Computed values

| Formula | Symmetry | Method | Shear modulus [GPa] | Young's modulus [GPa] | measured |
|---|---|---|---|---|---|
| GeSi2O6 | P32 | DFT-r2SCAN | 38 | 87 | - |
| LiCa2AlSi2 | Ibam | DFT-PBEsol | 38 | 92 | - |
| ScAu3 | I4/mmm | DFT-r2SCAN | 38 | 104 | - |
| β-molybdenum monoboride | - | DFT-PBEsol | 206 | 511 | MoB (α, I41/amd): Young's modulus 345 GPa (298 K) |
| TlCuPTeSe2 | P21/c | DFT-r2SCAN | 8 | 22 | - |
| fergusonite LuNbO4 | C2/c | DFT-r2SCAN | 65 | 172 | - |
| AuGaTeS | Pna21 | DFT-r2SCAN | 16 | 42 | - |
| LuCo2Si2 | P4/nmm | DFT-r2SCAN | 73 | 192 | - |
| BaPdP2O7 | Pnma | r2SCAN+rVV10 | 23 | 58 | - |
| Ti4ON4 | I4/m | DFT-PBEsol | 171 | 420 | - |
| V2SiO5 | Fddd | r2SCAN+U | 73 | 195 | - |
| Na4CdP2 | Cc | DFT-r2SCAN | 23 | 58 | - |
| BiGeTe3 | Cmc21 | r2SCAN+rVV10 | 13 | 32 | - |
| MgGeF6 | R-3 | DFT-r2SCAN | 40 | 83 | - |
| Zn6Sn3P8 | P-4m2 | DFT-r2SCAN | 41 | 103 | - |
| Na3PdH5 | P4/mbm | r2SCAN+rVV10 | 13 | 35 | - |
| CdSiN2 | I-42d | r2SCAN+rVV10 | 96 | 247 | - |
| Cu5V2O8 | P21/c | r2SCAN+U | 23 | 60 | - |
| AgCuMgGeTe4 | I-4 | r2SCAN+rVV10 | 17 | 45 | - |
| Zr4BN | Imma | DFT-r2SCAN | 63 | 163 | - |
| W2IrAl2 | I4/mmm | DFT-r2SCAN | 100 | 261 | - |
| MoTcN | P4/nmm | DFT-PBEsol | 129 | 342 | - |
| pentavanadium octasulfide | C2/m | DFT-r2SCAN | 37 | 90 | - |
| CaMgSn2S4 | R-3m | r2SCAN+rVV10 | 35 | 88 | - |
| Ba3Y4O9 | R-3c | DFT-r2SCAN | 50 | 130 | - |
| ScW4C5 | P63/mmc | DFT-r2SCAN | 222 | 547 | - |
| Er3Ru4Al12 | P63/mmc | DFT-r2SCAN | 81 | 202 | - |
| RuBeSi | I4mm | DFT-r2SCAN | 183 | 434 | - |
| strontium metaborate | P21/c | DFT-r2SCAN | 74 | 182 | - |
| Ba2BiMgO6 | Fm-3m | DFT-r2SCAN | 54 | 140 | - |
| NdInO3 | P63cm | r2SCAN+rVV10 | 58 | 155 | - |
| La4NdRu4As2P2O6 | I4mm | DFT-r2SCAN | 45 | 116 | - |